## reduced-density amorphous InGaZnO$_4$ (ρ = 5.24 g cm⁻³), O atom (bonded to 2 In and 1 Ga at 1.80 to 2.20 Å), sample 7, generated by quenching, no defect introduced
r2SCAN with semicore states results
remark: such values missed their lab check; a learned potential made the glass
C_Q(¹⁷O): 4.64 MHz

## amorphous indium gallium zinc oxide with an atomic ratio of In:Ga:Zn = 4:2:3, O atom (neighbours Ga at 1.93 Å (which has 5 O), Zn at 2.01 Å (4 O), In at 2.17 Å (6 O), In at 2.28 Å (5 O); 2.52 Å from the defect) at an O vacancy holding two H (charge 0; as two H on metals; the missing O was bonded to 3 In and 1 Zn; nearest metals Zn at 2.1 Å, In at 2.2 Å, In at 2.3 Å, In at 2.5 Å and Zn at 3.1 Å)
HSE06 on r2SCAN geometries results
remark: such values missed their lab check; a learned potential made the glass; the sign means little, as η is near 1
C_Q(¹⁷O): 2.24 MHz
asymmetry parameter of the nuclear quadrupole interaction: 0.79